According to HSE06, interstitially incorporated C close to where the SiO₂ film meets the 4H-SiC(11̄00) substrate (at a depth of 5.1 Å in amorphous SiO₂ from interface 2, first shell of 1 O + 1 Si for defect charge +2 and 1 O + 2 Si for -2) (remark: one site in one model; one charge is only metastable; includes a wider rearrangement of the stack; its depth differs with its charge; this method missed its lab check) has an E_opt(-2 → -1) above EV of 4H-SiC of 3.26 eV, a reorganization energy in the final charge state, q = -2 → -1 of 1.36 eV and a ΔQ (-1/-2) of 3.2 amu^½ Å.